crystal & system & method & remark & zero-point vibrational energy (ZPVE) correction to the barrier height [eV] & frequency prefactor evaluated at 300 °C [s⁻¹] \\
\hline
inward diffusion of F at the Mo/Si-terminated tetragonal MoSi2(110) surface & 1.9 F atoms/nm², from its most stable site on the surface to that 2.15 to 4.3 Å deep & rev-vdW-DF2 & not checked against measurements; rough, as the saddle is mainly a motion of other atoms; the saddle leads to a state with a displaced host atom & 0.01 & 3.7e+11 \\
inward diffusion of F at the Ni-terminated δ-Ni2Si(100) surface & axes b < a < c, 1.9 F atoms/nm², from its most stable site on the surface to that up to 2.15 Å deep & rev-vdW-DF2 & not checked against measurements; rough, as the saddle is mainly a motion of other atoms; the saddle leads to a state with a displaced host atom & -0.01 & 1.2e+12 \\